{"compound": "low-density non-crystalline InGaZnO4 (mass density 4.75 g/cm³)", "system": "In atom (bonded to 4 O and 1 H; to 5 O without the defect; 1.99 Å from the defect) at an O vacancy holding one H (charge +1; as H on metal; the missing O was bonded to 2 In and 1 Ga; nearest metals Ga at 1.9 Å, In at 2.1 Å, In at 2.5 Å, Ga at 3.3 Å and In at 3.7 Å)", "method": "HSE06 on r²SCAN geometries", "remark": "such values missed their lab check, which had only other elements; a learned potential made the glass", "¹¹⁵In C_Q [MHz]": 311}
{"compound": "amorphous In-Ga-Zn oxide (In:Ga:Zn = 4:2:3)", "system": "In atom (bonded to 4 O at 2.03 to 2.15 Å), defect-free, quenched sample 6", "method": "r²SCAN", "remark": "such values missed their lab check, which had only other elements; a learned potential made the glass", "¹¹⁵In C_Q [MHz]": -224, "quadrupolar asymmetry": 0.57}
{"compound": "amorphous InGaZnO_x (In/Ga/Zn molar ratio 3/1/1)", "system": "In atom (bonded to 5 O; to 6 O without the defect; 2.59 Å from the defect) at an O vacancy (charge 0; the missing O was bonded to 4 In; nearest metals In at 1.9 Å, In at 2.0 Å, In at 2.6 Å, In at 2.6 Å and In at 3.6 Å)", "method": "HSE06 on r²SCAN geometries", "remark": "such values missed their lab check, which had only other elements; a learned potential made the glass", "¹¹⁵In C_Q [MHz]": -243}
{"compound": "amorphous InGaZnO_x (In/Ga/Zn molar ratio 2/1/1)", "system": "In atom (bonded to 5 O; 2.84 Å from the defect) at interstitial H (charge +1; as a hydroxyl; nearest metals Zn at 2.4 Å, In at 2.6 Å, Zn at 2.6 Å, Ga at 2.7 Å and In at 2.8 Å)", "method": "HSE06 on r²SCAN geometries", "remark": "such values missed their lab check, which had only other elements; a learned potential made the glass; includes a lasting rearrangement of the glass", "¹¹⁵In C_Q [MHz]": -108}
{"compound": "amorphous In-Ga-Zn oxide (In:Ga:Zn = 2:1:2)", "system": "In atom (bonded to 5 O and 1 H; to 6 O without the defect; 2.05 Å from the defect) at an O vacancy holding two H (charge 0; as two H on metals; the missing O was bonded to 2 In and 2 Zn; nearest metals In at 2.2 Å, In at 2.2 Å, Zn at 2.6 Å, Zn at 3.1 Å and In at 3.7 Å)", "method": "r²SCAN", "remark": "such values missed their lab check, which had only other elements; a learned potential made the glass", "¹¹⁵In C_Q [MHz]": 147, "quadrupolar asymmetry": 0.42}
{"compound": "amorphous In-Ga-Zn oxide (In:Ga:Zn = 4:1:1)", "system": "In atom (bonded to 4 O; 3.53 Å from the defect) at an O vacancy (charge 0; the missing O was bonded to 3 In; nearest metals In at 1.5 Å, In at 1.9 Å, In at 2.9 Å, In at 3.5 Å and In at 3.7 Å)", "method": "r²SCAN", "remark": "such values missed their lab check, which had only other elements; a learned potential made the glass; the structure isn't a minimum in HSE06", "¹¹⁵In C_Q [MHz]": -237, "quadrupolar asymmetry": 0.82}
{"compound": "amorphous In2O3", "system": "In atom (bonded to 6 O; 3.66 Å from the defect) at interstitial H (charge +1; as a hydroxyl; nearest metals In at 2.5 Å, In at 2.6 Å, In at 2.7 Å, In at 2.8 Å and In at 3.0 Å)", "method": "HSE06 on r²SCAN geometries", "remark": "such values missed their lab check, which had only other elements; a learned potential made the glass; the sign means little, as η is near 1", "¹¹⁵In C_Q [MHz]": -170}
{"compound": "amorphous InGaZnO_x (In/Ga/Zn molar ratio 10/1/1)", "system": "In atom (bonded to 5 O; 3.81 Å from the defect) at an O vacancy holding two H (charge 0; as two H on metals; the missing O was bonded to 3 In and 1 Zn; nearest metals In at 2.1 Å, In at 2.2 Å, Zn at 2.3 Å, In at 3.1 Å and In at 3.2 Å)", "method": "LAK on r²SCAN geometries", "remark": "such values missed their lab check, which had only other elements; a learned potential made the glass", "¹¹⁵In C_Q [MHz]": -135}
{"compound": "amorphous InGaZnO_x (In/Ga/Zn molar ratio 3/1/2)", "system": "In atom (with a share of the trapped electrons; neighbours O at 2.08, 2.11, 2.24 and 2.27 Å; nearest metal In at 2.81 Å; 5.21 Å from the defect) at interstitial H (charge -1; as a hydroxyl; nearest metals In at 2.6 Å, In at 2.6 Å, Ga at 2.7 Å, Zn at 2.8 Å and In at 3.1 Å)", "method": "r²SCAN", "remark": "such values missed their lab check, which had only other elements; a learned potential made the glass; it may ionize in a larger cell; metals trap two of the electrons, and in HSE06 such forms are almost never as stable as charge +1", "¹¹⁵In C_Q [MHz]": 297, "quadrupolar asymmetry": 0.69}
{"compound": "amorphous In-Ga-Zn oxide (In:Ga:Zn = 2:2:1)", "system": "In atom (bonded to 4 O at 2.01 to 2.15 Å), defect-free, quenched sample 1", "method": "r²SCAN", "remark": "such values missed their lab check, which had only other elements; a learned potential made the glass", "¹¹⁵In C_Q [MHz]": -285, "quadrupolar asymmetry": 0.63}
{"compound": "indium gallium oxide (amorphous, 3 In per 1 Ga)", "system": "In atom (bonded to 6 O; 3.57 Å from the defect) at interstitial H (charge -1; as a hydroxyl; nearest metals In at 2.6 Å, Ga at 2.6 Å, In at 2.8 Å, In at 2.8 Å and In at 3.1 Å)", "method": "LAK on r²SCAN geometries", "remark": "such values missed their lab check, which had only other elements; a learned potential made the glass; it may ionize in a larger cell; metals trap two of the electrons, and in HSE06 such forms are almost never as stable as charge +1; includes a lasting rearrangement of the glass", "¹¹⁵In C_Q [MHz]": -109}